Simulation summary

compound  system  theory  remark  In 3d5/2 CLS relative to the substrate component [eV]
hydroxylated bixbyite In2O3(111) surface with 3.4 bridging OH groups per nm²  surface In atom (bonded to 5 O, and to O of the adsorbate; 1.4 Å below the adsorbate-free surface's top heavy atom; one of 2 alike) beside reacted hexafluoroacetylacetone (enol) (split into C5HF6O2 (on In) and H (on O)), coverage 0.56 per nm²  HSE06 ΔSCF on r2SCAN+rVV10 geometries  its lab check passed, but had no case like this; other products may be lower  0.31